We ran PBE on BaSr3Pb4 (No. 8) (-0.5% (001) biaxial strain) and found that its electronic density of states near the Fermi level (within about 0.2 eV) is 0.458 states/eV per atom, its energy relative to the unstrained structure is 0.437 meV per atom and its avg. in-plane stress (+ = tension) is -0.318 GPa.

We ran MACE-MPA-0 (machine-learned potential) on Gd2ScAlO6 (P4/mmm) and found that its lowest Γ-point phonon frequency excluding acoustic modes (imaginary reported as negative) is -198.2 1/cm.

When a nanosheet of AsSbSeTe2 is calculated with PBE, the lowest Γ-point phonon frequency excluding acoustic modes (imaginary reported as negative) is 44.15 1/cm.

When IrPb (No. 166) is calculated with r2SCAN, the E_form is 0.58 eV/atom.

When HfMn3Fe3SiGe5 (No. 3) is calculated with AM05, the magnetization M is 0.72 Bohr magnetons per atom.

Experiment gives unstrained GaN (P63mc) a static permittivity of 8.9 (300 K). When gallium nitride (GaN) (-1% axial strain in the [1-100] direction) is calculated with PBE, the static k value is 10.8.

We ran LDA on TaCrN2 (No. 123) (+3% (001) biaxial strain) and found that its calculated band gap is 0.00 eV.

We ran PBEsol on rutile hafnium oxide (No. 136) and found that its lowest Γ-point phonon frequency excluding acoustic modes (imaginary reported as negative) is 96.41 1/cm.

We ran PBE on Sr2HfNbO6 (No. 123) and found that its electronic density of states near the Fermi level (within about 0.2 eV) is 0.231 states/eV per atom.

We ran r2SCAN on FeCo2Pt (No. 8) (+1.5% axial strain in the [001] direction) and found that its magnetization M is 1.80 Bohr magnetons per atom.

When Mo4S5Se3 (Cm) (-3.6% biaxial strain in the (100) plane) is calculated with PBE+D3(BJ) (remark: doubtful), the electron band mass is 0.44 m₀.

When FeCoNi2 (No. 51) (+0.8% (001) biaxial strain) is calculated with EAM (force field), the energy relative to the unstrained structure is 1.340 meV per atom and the avg. in-plane stress (+ = tension) is 2.389 GPa.

When Cs3Cl2Br (Immm) is calculated with PBEsol, the lowest Γ-point phonon frequency excluding acoustic modes (imaginary reported as negative) is 40.03 1/cm, the average ε_∞ is 2.554 and the mean long-wavelength refractive index is 1.598.

We ran PBE0@PBE on a nanosheet of Ga3Se2S and found that its calculated band gap is 3.66 eV.

When TaVN2 (No. 123) is calculated with revTPSS (remark: doubtful), the E_form is -1.01 eV/atom.

We ran PBE0 on Cu2InGaO4 (No. 10) and found that its calculated lowest direct band-gap energy E_dir is 2.821 eV.

We ran PBEsol on SnVN2F2 (No. 6) and found that its E_form is -1.20 eV/atom.

We ran PBE+D3(BJ) on Hf3Ta2S6Se4 (No. 156) (-1.2% (0001) biaxial strain) and found that its mean atomic volume is 20.9 Å³/atom.

We ran PBE on Ba2HgB2O6 (No. 166) (under 2.5 GPa) and found that its mean atomic volume is 14.2 Å³/atom.

We ran PBE on WMoO6 (No. 99) (-1% (001) biaxial strain) and found that its energy relative to the unstrained structure is 3.426 meV per atom and its avg. in-plane stress (+ = tension) is -3.628 GPa.

When Mg2STe (No. 160) is calculated with HSE06@PBE, the calculated lowest direct band-gap energy E_dir is 2.228 eV.

We ran PBE+D3 on SnSi7C8 (No. 156) (-3% uniaxial deformation along [0001], cell otherwise fixed) and found that its energy relative to the unstrained structure is 16.58 meV per atom and its σ (uniaxial, tension positive) is -16.31 GPa.

We ran PBEsol on a nanosheet of GaSbSeTe2 (constrained to the InSbSeTe2 lattice) (remark: without LO-TO splitting) and found that its highest optical phonon frequency at Γ is 187 1/cm.

When LaNi4Ga (No. 187) is calculated with PBEsol, the mean atomic volume is 14.5 Å³/atom.

When CsKI2 (No. 166) (under 2 GPa) is calculated with PBEsol, the second-order elastic constant C33 is 25.26 GPa, the second-order elastic constant C44 is 16.33 GPa, the ν_VRH is 0.360, the longitudinal sound velocity v_l (polycrystalline) is 2.643 km/s, the shear sound speed (polycrystalline) is 1.235 km/s and the elastic Debye temperature θ_D is 118.1 K.

When YbPbTe2 (No. 166) is calculated with PBEsol, the lattice parameter a is 4.482 Å, the c-axis length is 22.14 Å, the crystal density is 8.219 g/cm3 and the average nearest-neighbor distance ⟨d_NN⟩ is 3.155 Å.

When TiTaAl6 (Cmmm) (-3% biaxial strain in the (001) plane) is calculated with EAM (force field) (remark: doubtful: it relaxed to a cell whose proportions differ from the given one's by over 8%), the energy relative to the unstrained structure is 15.21 meV per atom and the avg. in-plane stress (+ = tension) is -4.886 GPa.

We ran r2SCAN on Cs2RbCrO3 (No. 14) and found that its magnetization M is 0.43 Bohr magnetons per atom.

When Li2SeO (No. 186) is calculated with PBEsol, the E_form is -1.05 eV/atom.

When ZrSnSe4 (No. 164) is calculated with PBE (remark: doubtful: it includes the strain energy of another functional's geometry), the E_form is -0.84 eV/atom.

We ran MACE-MPA-0 (machine-learned potential) on Nb3WIr4Si4 (Pm) and found that its mean atomic volume is 14.7 Å³/atom.

We ran vdW-DF2 on NbW3S7Se (Cm) (+2% uniaxial strain along [100]) and found that its calculated band gap is 0.00 eV.